First-principles data

Calculations on ordered InSb$_{0.75}$As$_{0.25}$ (space group P$\bar{4}$3m, #215) with LDA (remark: doubtful: it includes the strain energy of another functional's geometry) yield a ΔE$_f$ of -0.1 eV/atom. With GGA-PBEsol, we obtain for the (11-20) surface of AlCu (space group R-3m) (6.9 Å film) an average nearest-neighbour interatomic distance of 2.528 Å, a slab thickness between the outermost nuclei of 5.602 Å and a shortest interatomic distance of 2.457 Å.